a 5-atom W cluster on bare cubic TaN(100), distorted, lowest form found, unreacted with the surface by r²SCAN+rVV10 (remark: this method missed its lab check; rests on an intact structure that is metastable against reacting with the surface; the slab's magnetism may be an artefact; a soft, vacancy-free slab, unlike the real crystal) => binding energy per atom against isolated adatoms (positive if bound) 1.93 eV, energy per atom relative to the bulk metal 2.22 eV, binding energy per atom against free atoms (positive if bound) 6.14 eV, energy to split into adsorbed clusters of 3 and 2 atoms 3.68 eV